1. Ge4S5Sn2Te [Pm, #6]: r²SCAN (remark: doubtful: it includes the strain energy of another functional's geometry) SnGe2Te3–SnGe2S3 mixing energy (P21/m endmembers as reference) 23.14 meV/atom